Calculated properties

When a C dangling bond (backed by three C, a C on a Si site of the top layer) with P in place of the C near the interface of SiO2 on the polar faces of 4H-SiC (model 4) (1.1 Å deep in 4H-SiC, interface 1, Si-face (0001) 4H-SiC/SiO2) is calculated with HISS (remark: one site in one model; the same calculation in HSE06 missed its lab check), the (+1/0) charge transition level above the VBM of 4H-SiC is 1.04 eV.